Computed values

orthorhombic C3Ca2 (Fdd2) by DFT (r2SCAN) → formation energy from the elements -0.14 eV/atom
rhombohedral AuMnTe2 (R-3m) by r2SCAN+rVV10 → electric field gradient V_zz at Te 5.24 ×10²¹ V/m², η_Q(Te) 0.00
rhombohedral GdO2Y (R-3m) by DFT (r2SCAN) → mean Bader atomic volume of gadolinium 28.2 Å3, mean Bader atomic volume of yttrium 13.1 Å3, mean Bader atomic volume of oxygen 15.8 Å3
tetragonal HfIn4Mg3 (I4/mmm) by DFT (r2SCAN) → V/N 21.9 Å³ per atom
triclinic C10H16ClN2S4Sb (P-1) by r2SCAN+rVV10 → number of 5p electrons per antimony atom in filled states 2.0, VBM-referenced center of mass of the occupied Sb 5p partial DOS -2.99 eV, number of 2p electrons per carbon atom in filled states 2.8, VBM-referenced center of mass of the occupied C 2p partial DOS -5.03 eV, number of 3p electrons per sulfur atom in filled states 4.2, VBM-referenced center of mass of the occupied S 3p partial DOS -2.16 eV
NiTiTeO6 (P-31c) by r2SCAN+U → electric field gradient V_zz at Ni -0.37 ×10²¹ V/m², η_Q(Ni) 0.00, absolute value of eQV_zz/h at the nickel nucleus 1.46 MHz, highest pure quadrupole resonance frequency of nickel 0.732 MHz, electric field gradient V_zz at Ti 3.11 ×10²¹ V/m², η_Q(Ti) 0.00
trigonal BiNbO6Sr (P-31c) by DFT (r2SCAN) → V/N 15.3 Å³ per atom
hexagonal CHfInV (P6_3mc) by r2SCAN with spin–orbit coupling → orbital magnetic moment of vanadium with spins along c -0.009 Bohr magnetons, V orbital magnetic moment (spin quantization axis along a) -0.024 Bohr magnetons
tetragonal Ga5RuU (P4/mmm) by DFT (r2SCAN) → density of electronic states at ε_F 0.54 per eV per atom
triclinic AuCuF4 (P-1) by hybrid DFT (HSE06) → calculated energy band gap 2.66 eV
orthorhombic AlHg2KSe4 (I222) by r2SCAN+rVV10 shifted to the HSE06 gap → calculated excess of the optical onset over the energy gap 0.52 eV, threshold energy for direct absorption of 10 per micrometer 3.18 eV, direct absorption coefficient at 589 nm 0.00 per μm, ideal solar cell efficiency η (thickness L = 0.5 μm, direct absorption) 11.3 %
monoclinic CuLi5O8P2 (Pm) by r2SCAN shifted to the HSE06 gap → long-wavelength refractive index 1.61, electronic dielectric constant 2.61, optical constant n at 589 nm 1.63, long-wavelength Δn 0.006, refractive-index anisotropy at 589 nm 0.007, Abbe number (ν_d) 66
monoclinic AsBiBr2Ca4 (P2/m) by hybrid DFT (HSE06) → calculated minimum direct energy gap 1.27 eV, calculated band-gap energy (incl. SOC) 0.97 eV, calculated smallest same-k valence-to-conduction gap with SOC 0.97 eV
CoPdO3 (R-3) by hybrid DFT (HSE06) → calculated minimum direct energy gap 2.28 eV
tetragonal AuMn (P4/mmm) by DFT (r2SCAN) → 3d-projected local density of states at the Fermi level per eV per manganese atom 0.27, 5d-projected local density of states at the Fermi level per eV per gold atom 0.059
tetragonal BiGa4Sb2Te (I-42m) by r2SCAN+rVV10 → ε′(633 nm) 13, absorptive part ε_2 of the complex permittivity for 633 nm light 5.7